At the DFT (r2SCAN) level, monoclinic Hf<sub>2</sub>Ti<sub>4</sub>PdSb (space group Pm) shows a density of states within about 0.2 eV of the Fermi level of 0.911 states/eV per atom.

At the WC level, tetragonal ScCrC<sub>2</sub> (space group P4/nmm) shows a density of states within about 0.2 eV of the Fermi level of 0.545 states/eV per atom.

According to WC, rhombohedral bismuth (-0.75% [11-20] uniaxial strain) (remark: doubtful: the k-mesh, or the interpolation on it, may be too coarse) has a density of states within about 0.2 eV of the Fermi level of 0.124 states/eV per atom.

According to r²SCAN+rVV10, orthorhombic ordered MnCl<sub>0.5</sub>I<sub>2.5</sub> (space group Amm2) has a density of states within about 0.2 eV of the Fermi level of 0.646 states/eV per atom, a spin polarisation near the Fermi level of 97.09 % and a largest spin moment on one atom of 4.051 μB.